DFT results

Compound & Symmetry & Method & Net moment [μB/atom] \\
\hline
calcium dichloride & C2/m & HSE06 & 0.0 \\
trichloroamine & P6$_3$ & optB86b-vdW & 0.0 \\